DFT results

intermetallic NbFeRuZn (space group I-4m2) was studied in r²SCAN, where its interband contribution to ε2 at 0.5 eV equals 76, its interband contribution to ε2 at 0.75 eV equals 60, its interband contribution to ε2 at 1 eV equals 51, its interband contribution to ε2 at 1.25 eV equals 42, its interband contribution to ε2 at 1.5 eV equals 30 and its interband contribution to ε2 at 2 eV equals 25.
Within r²SCAN, SrPtAs (space group I41md) is found to have an interband contribution to ε2 at 0.5 eV of 28, an interband contribution to ε2 at 0.75 eV of 18, an interband contribution to ε2 at 1 eV of 11, an interband contribution to ε2 at 1.25 eV of 12, an interband contribution to ε2 at 1.5 eV of 11 and an interband contribution to ε2 at 2 eV of 15.
intermetallic Zr2NbAu (space group P4/mmm) was studied in r²SCAN, where its interband contribution to ε2 at 3 eV equals 12 and its interband contribution to ε2 at 5 eV equals 9.9.
Within r²SCAN, intermetallic ZrTaNb2 (space group P4/mmm) is found to have an interband contribution to ε2 at 3 eV of 16 and an interband contribution to ε2 at 5 eV of 16.
intermetallic MgHf2Pd3 (space group P-3m1) was studied in r²SCAN, where its interband contribution to ε2 at 0.5 eV equals 119, its interband contribution to ε2 at 0.75 eV equals 46, its interband contribution to ε2 at 1 eV equals 23, its interband contribution to ε2 at 1.25 eV equals 13, its interband contribution to ε2 at 1.5 eV equals 8.6 and its interband contribution to ε2 at 2 eV equals 6.5.
intermetallic MgIr (space group Pm-3m) was studied in r²SCAN, where its interband contribution to ε2 at 0.5 eV equals 11, its interband contribution to ε2 at 0.75 eV equals 3.7, its interband contribution to ε2 at 1 eV equals 2.1, its interband contribution to ε2 at 1.25 eV equals 2.6, its interband contribution to ε2 at 1.5 eV equals 6.1 and its interband contribution to ε2 at 2 eV equals 3.8.
intermetallic BaMgPtAg (space group R3m) was studied in r²SCAN, where its interband contribution to ε2 at 0.5 eV equals 40, its interband contribution to ε2 at 0.75 eV equals 42, its interband contribution to ε2 at 1 eV equals 26, its interband contribution to ε2 at 1.25 eV equals 21, its interband contribution to ε2 at 1.5 eV equals 17 and its interband contribution to ε2 at 2 eV equals 11.
intermetallic Zr2AgIn (space group I4/mmm) was studied in r²SCAN, where its interband contribution to ε2 at 3 eV equals 13 and its interband contribution to ε2 at 5 eV equals 8.0.
CuAu2Ga2 (space group Cmc21) was studied in r²SCAN, where its interband contribution to ε2 at 3 eV equals 13 and its interband contribution to ε2 at 5 eV equals 4.9.
intermetallic ScMg2Cu (space group I4/mmm) was studied in r²SCAN, where its interband contribution to ε2 at 0.5 eV equals 75, its interband contribution to ε2 at 0.75 eV equals 38, its interband contribution to ε2 at 1 eV equals 28, its interband contribution to ε2 at 1.25 eV equals 19, its interband contribution to ε2 at 1.5 eV equals 17 and its interband contribution to ε2 at 2 eV equals 12.
intermetallic Pt3Cu2 (space group R-3m) was studied in r²SCAN, where its interband contribution to ε2 at 0.5 eV equals 85, its interband contribution to ε2 at 0.75 eV equals 58, its interband contribution to ε2 at 1 eV equals 40, its interband contribution to ε2 at 1.25 eV equals 32, its interband contribution to ε2 at 1.5 eV equals 23 and its interband contribution to ε2 at 2 eV equals 16.
Within r²SCAN, intermetallic Ca3Ag3In8 (space group Immm) is found to have an interband contribution to ε2 at 0.5 eV of 41, an interband contribution to ε2 at 0.75 eV of 42, an interband contribution to ε2 at 1 eV of 43, an interband contribution to ε2 at 1.25 eV of 42, an interband contribution to ε2 at 1.5 eV of 31 and an interband contribution to ε2 at 2 eV of 27.
intermetallic BaPd6Sn4 (space group P-6m2) was studied in r²SCAN, where its interband contribution to ε2 at 3 eV equals 9.6 and its interband contribution to ε2 at 5 eV equals 6.5.
the lanthanum nickel silicide La3Ni2Si2 (space group Immm) was studied in r²SCAN, where its interband contribution to ε2 at 3 eV equals 10 and its interband contribution to ε2 at 5 eV equals 7.2.
Within r²SCAN, intermetallic Rh2ZnIn (space group P4/mmm) is found to have an interband contribution to ε2 at 0.5 eV of 14, an interband contribution to ε2 at 0.75 eV of 16, an interband contribution to ε2 at 1 eV of 17, an interband contribution to ε2 at 1.25 eV of 18, an interband contribution to ε2 at 1.5 eV of 19 and an interband contribution to ε2 at 2 eV of 18.
intermetallic SrAuAl2 (space group Cmcm) was studied in r²SCAN, where its interband contribution to ε2 at 0.5 eV equals 66, its interband contribution to ε2 at 0.75 eV equals 53, its interband contribution to ε2 at 1 eV equals 38, its interband contribution to ε2 at 1.25 eV equals 26, its interband contribution to ε2 at 1.5 eV equals 19 and its interband contribution to ε2 at 2 eV equals 13.